First-principles data

BaAg2SnS4 (space group I222), (101) surface | r2SCAN+rVV10 | surface energy: 0.56 J/m2
trigonal Li2(NH3)Te (space group #156) | G0W0@r2SCAN | computed band gap by G0W0: 4.53 eV
cubic Ag24(NO4)(AsO4)7 (space group #197) | HSE06 | density: 6.49 g/cm³ | energy above competing phases: 30 meV/atom
monoclinic CaTi2Nb4N10 (space group #11) | r2SCAN | energy of formation: -1.26 eV/atom
triclinic Mg7Be15In2Te24 (space group #1) | HSEsol | density: 4.79 g/cm³
MgZnSi2P4 (space group I-4) | r2SCAN | volume: 19.9 Å³/atom
cubic Laves phase TiCr2 | r2SCAN | net moment: 0.00 μB/atom
orthorhombic CdInBr3 (space group #63) | r2SCAN+rVV10 | density: 5.24 g/cm³ | energy above competing phases: 8 meV/atom | cohesive energy: 2.60 eV/atom
cubic CoIr2Zn (space group #225) | r2SCAN | largest atomic moment: 2.48 μB | magnetisation: 0.83 T | size of the spin polarisation at Fermi level: 65 % | lead of parallel spins over the best other order: 93 meV per magnetic atom
monoclinic Lu6ThPdGe2Si10 (space group #6) | r2SCAN | energy of formation: -0.65 eV/atom
cubic ScHf3N4 (space group #221) | r2SCAN | volume: 11.5 Å³/atom
CuThNS (space group R-3m) | HSE06 | computed least direct gap: 2.46 eV
Mg8Cd7Zn16PoTe32 (space group Cm), no spin | HSEsol | energy of formation: -0.63 eV/atom
triclinic La7NdBi7IO32 (space group #1), nonmagnetic calculation | r2SCAN | density: 7.51 g/cm³
tetragonal BaBe2N2(001) (space group #140) | r2SCAN+rVV10 (remark: may be polar) | surface energy: 1.84 J/m2
rhombohedral Sn2Nb2Se4Cl3 (space group #146) | optB86b-vdW | energy of formation: -0.95 eV/atom
Dy2NCl3 (space group Pbcn) | r2SCAN+rVV10 (remark: 4f moments left out) | net moment: 0.00 μB/atom
trigonal actinium oxide(01-12) (space group #164) | r2SCAN+rVV10 | surface energy: 1.01 J/m2
tetragonal Cs3Ga13As10 (space group #131) | r2SCAN | density: 5.38 g/cm³ | energy above competing phases: 36 meV/atom | cohesive energy: 3.01 eV/atom
tetragonal InSn3 (space group #122) | r2SCAN+rVV10 | density: 7.14 g/cm³ | energy above competing phases: 94 meV/atom | cohesive energy: 3.13 eV/atom | states at Fermi level: 0.49 per eV per atom
O1-CoO2 (space group P-3m1) | r2SCAN | computed band gap: 0.30 eV
cubic Ta3Sn (space group #223) | PBEsol | density: 15.10 g/cm³ | energy above competing phases: 2 meV/atom | states at Fermi level: 1.36 per eV per atom
Ni2CuAl (space group Fm-3m), (110) surface | the study of adsorption in HSE06 (starting from r2SCAN's structures) | adsorption energy of COOH by HSE06: -1.47 eV | adsorption energy of HCOO by HSE06: -1.81 eV | adsorption energy of COOH less that of HCOO by HSE06: 0.34 eV
triclinic BiRhTi4Sn14O40 (space group #2) | r2SCANh | computed band gap with spin-orbit coupling: 1.61 eV | density: 6.67 g/cm³ | energy above competing phases: 38 meV/atom